formula & system & method & remark & average initial-state Si 2p core-level shift relative to the mean binding energy inside the silicon [eV] & minimum Si 2p binding energy shift without final-state screening, measured from the average line inside the silicon [eV] & initial-state Si 2p binding energy shift (maximum value, zero at the mean line inside the Si) [eV] \\
\hline
La-incorporated HfO2/SiO2 on Si(001) & model's 80 Si atoms bonded to four Si in the Si in a stack & PBEsol on HSE06 geometries & atoms' shifts narrowly missed their lab check; one small model of the interface; the frozen core made Si's shifts 12% too large in test molecules & -0.05 & -0.51 & 0.17 \\